Calculated properties

Calculations on Rb2SeCl3I3 in No. 160 (pressurized to 4 GPa) with GGA-PBEsol yield a volume of 29 Å³ per atom.

Calculations on LiCuIn2S4 in No. 82 with PET-OMAD-S (machine-learned potential) (remark: without LO-TO splitting) yield a highest zone-center phonon of 390 cm⁻¹.